Simulation summary

Q: What does the RPA on formation and cohesion (on r²SCAN's orbitals) give for TiNb2C3 in P-3m1?
A: The E$_{coh}$ (RPA) is 7.41 eV per atom.

Q: What does the RPA on formation and cohesion (on r²SCAN's orbitals) give for Ca5Si2N6 in C2/c?
A: The E$_{coh}$ (RPA) is 4.72 eV per atom and the RPA energy of formation ΔE$_f$ is -1.23 eV per atom.